Simulation summary

compound  case  theory  remark  result
amorphous SiO2 with 4.1 OH per nm²  reaction O-H* + Hf(NMe2)4 → O-Hf(NMe2)3* + HNMe2 (Hf(NMe2)4 = tetrakis(dimethylamido)hafnium) at a full inhibitor layer of butyltrihydroxysilane (bound by Si(nBu)(OH)3 + H* → SiC4H11O2* + H2O; 2.8 per nm²), less one molecule per cell,, 1.45 nm² cell, gas at 10 Pa  transition-state theory on optB88-vdW//r2SCAN+rVV10  not checked against measurements; one patch of a glass that a learned potential made; the slab has a lower form; with estimated vibrations  Arrhenius activation energy of desorption of the gaseous product (250 °C) 0.74 eV; log10 of the rate constant of desorption of the gaseous product in s⁻¹ (250 °C) 9.7
amorphous Si3N4 with 4.3 NH2 and 4.3 NH per nm²  reaction Ru(tmm)(CO)3 → Ru(tmm)(CO)2* + CO (Ru(tmm)(CO)3 = tricarbonyl(trimethylenemethane)ruthenium) at a full inhibitor layer of butanal (bound by butanal → C4H8O*; 0.9 per nm²), 1.16 nm² cell, gas at 10 Pa  transition-state theory on optB88-vdW//r2SCAN+rVV10  not checked against measurements; its edge-sharing tetrahedra may be unusually reactive; one patch of a glass that a learned potential made; the slab has a lower form; with estimated vibrations  Arrhenius activation energy of desorption of the gaseous product (250 °C) 0.34 eV; log10 of the rate constant of desorption of the gaseous product in s⁻¹ (250 °C) 11.0
Mo native oxide, modeled as a-MoO₃ with 4.1 OH/nm²  reaction O-H* + Hf(OiPr)4 → O-Hf(OiPr)3* + iPrOH (Hf(OiPr)4 = tetraisopropoxohafnium), surface cell area 1.46 nm², p = 10 Pa  transition-state theory on optB88-vdW//r2SCAN+rVV10  not checked against measurements; an upper limit; one patch of a glass that a learned potential made; with estimated vibrations  Arrhenius activation energy of desorption of the gaseous product (250 °C) 0.74 eV; log10 of the rate constant of desorption of the gaseous product in s⁻¹ (250 °C) 8.7
OH-terminated amorphous HfO₂ (6.7 OH nm⁻²)  reaction [C5H7O2]* + Ru(tmm)(CO)3 → [C5H7O2]Ru(tmm)(CO)2* + CO (Ru(tmm)(CO)3 = tricarbonyl(trimethylenemethane)ruthenium) at a full inhibitor layer of acetylacetone (enol) (bound by Hacac + OH* → C5H7O2* + H2O; 3.3 per nm²), less one molecule per cell,, surface cell area 1.19 nm², p = 10 Pa  transition-state theory on ωB97M-V//r2SCAN+rVV10  not checked against measurements; one patch of a glass that a learned potential made; with estimated vibrations  Arrhenius activation energy of desorption of the gaseous product (250 °C) 0.12 eV; log10 of the rate constant of desorption of the gaseous product in s⁻¹ (250 °C) 12.7
amorphous Ta2O5 with 4.7 OH per nm²  reaction O-H* + MoOCl4 → O-MoOCl3* + HCl, 1.27 nm² cell, gas at 10 Pa  transition-state theory on ωB97M-V//r2SCAN+rVV10  not checked against measurements; one patch of a glass that a learned potential made; other bonds change too; the slab has a lower form  Arrhenius activation energy of desorption of the gaseous product (250 °C) 0.35 eV; log10 of the rate constant of desorption of the gaseous product in s⁻¹ (250 °C) 11.6
OH-terminated amorphous Al₂O₃ (7.2 OH nm⁻²)  reaction O-H* + MoO2Cl2 → O-MoO2Cl* + HCl at a full inhibitor layer of butylamine (bound by BuNH2 + OH* → C4H10N* + H2O; 3.6 per nm²), less one molecule per cell,, surface cell area 1.11 nm², p = 10 Pa  transition-state theory on rev-vdW-DF2//r2SCAN+rVV10  not checked against measurements; one patch of a glass that a learned potential made; the separated products may be too high; the slab has a lower form; with estimated vibrations  Arrhenius activation energy of desorption of the gaseous product (400 °C) 0.57 eV; log10 of the rate constant of desorption of the gaseous product in s⁻¹ (400 °C) 11.4
clean ruthenium (0001) surface  reaction [C4H10O3P]H* + Hf(NEtMe)4 → [C4H10O3P]Hf(NEtMe)3* + HNEtMe (Hf(NEtMe)4 = tetrakis(ethylmethylamido)hafnium) at a full inhibitor layer of butylphosphonic acid (bound by BuPO3H2 → PC4H10O3* + ½ H2; 5.7 per nm²), less one molecule per cell,, surface cell area 1.57 nm², p = 10 Pa  transition-state theory on r2SCAN+rVV10  not checked against measurements; a chelated product may be lower; a product has no bond to the surface, and might desorb; the reference layer relaxed to a lower form; the separated products may be too high; with estimated vibrations  Arrhenius activation energy of desorption of the gaseous product (250 °C) 0.95 eV; log10 of the prefactor of desorption of the gaseous product in s⁻¹ (250 °C) 16.1; log10 of the rate constant of desorption of the gaseous product in s⁻¹ (250 °C) 7.0
hydroxylated m-ZrO₂(1̄11) with 4.5 bridging OH/nm²  reaction C6H11O* + H2 → C6H12O + H* at a full inhibitor layer of 3-hexyne (bound by hexyne + H* → C6H11*; 3.0 per nm²), surface cell area 1.33 nm², p = 10 Pa  transition-state theory on r2SCAN+rVV10  this method missed its lab check on layers' densities and losses  Arrhenius activation energy of desorption of the gaseous product (250 °C) 0.90 eV; log10 of the prefactor of desorption of the gaseous product in s⁻¹ (250 °C) 19.3; log10 of the rate constant of desorption of the gaseous product in s⁻¹ (250 °C) 10.7
AlN(0001) with θ(NH₂) = 0.75 and θ(NH₃) = 0.25 per top-layer Al atom  reaction RuCpEt(CO)2 → Ru(C5H5)Et(CO)* + CO (RuCpEt(CO)2 = dicarbonyl(cyclopentadienyl)(ethyl)ruthenium), surface cell area 1.00 nm², p = 10 Pa  transition-state theory on optB88-vdW//r2SCAN+rVV10  not checked against measurements; the polar slab has an unscreened field  Arrhenius activation energy of desorption of the gaseous product (250 °C) 0.16 eV; log10 of the rate constant of desorption of the gaseous product in s⁻¹ (250 °C) 12.0
OH-covered Cu₂O(100) (5.6 bridging OH per nm²), a model for native Cu oxide  reaction O-H* + HfCp2Me2 → O-Hf(C5H5)2Me* + CH4 (HfCp2Me2 = bis(cyclopentadienyl)dimethylhafnium), surface cell area 1.43 nm², p = 10 Pa  transition-state theory on HSE06-D3(BJ)//r2SCAN+rVV10  not checked against measurements  Arrhenius activation energy of desorption of the gaseous product (250 °C) 0.13 eV; log10 of the rate constant of desorption of the gaseous product in s⁻¹ (250 °C) 12.3